{"formula": "O vacancy near the a-Al₂O₃/ZnO(11-20) interface", "case": "2.3 Å into the ZnO from interface 1, at a site bonded to 4 Zn, Fermi level at the VBM of ZnO, against O2 molecules", "xc": "r2SCAN", "remark": "one site in one model; not checked against measurements", "defect formation energy in charge state +2 [eV]": 1.71, "defect formation energy in charge state +1 [eV]": 3.19, "defect formation energy in charge state 0 [eV]": 4.16}
{"formula": "amorphous indium gallium zinc oxide with an atomic ratio of In:Ga:Zn = 1:1:4", "case": "Zn atom (bonded to 4 O at 1.95 to 1.99 Å), defect-free quenched configuration #5", "xc": "r2SCAN", "remark": "such values missed their lab check; a learned potential made the glass", "electric quadrupole interaction constant C_Q(⁶⁷Zn) [MHz]": 17.0, "η (EFG)": 0.46}
{"formula": "amorphous indium gallium zinc oxide with an atomic ratio of In:Ga:Zn = 3:2:1", "case": "Zn atom (bonded to 5 O; 3.95 Å from the defect) at an O vacancy with one H 6.8 Å away (charge +1; as H on metal; the missing O was bonded to 2 In, 1 Ga and 1 Zn; the metals nearest to the vacant site are Zn at 1.9 Å, In at 1.9 Å, Ga at 2.3 Å, In at 2.5 Å and In at 3.4 Å)", "xc": "HSE06 on r2SCAN geometries", "remark": "such values missed their lab check; a learned potential made the glass; includes a lasting rearrangement of the glass", "electric quadrupole interaction constant C_Q(⁶⁷Zn) [MHz]": -25.4}
{"formula": "single F atom inserted into amorphous Ti₄₇N₃₃O₂₀", "case": "without zero-point correction, top of the lowest-barrier long-range migration path in one cell, titanium neighbors at 1.94, 1.97 and 2.01 Å", "xc": "r2SCAN", "remark": "not checked against measurements; the glass itself settled at a saddle, which makes this unsure; for H in metallic glasses such barriers are mostly above the measured ones; a learned potential made the glass", "per-atom permeation barrier relative to gaseous F₂ [eV]": -2.06}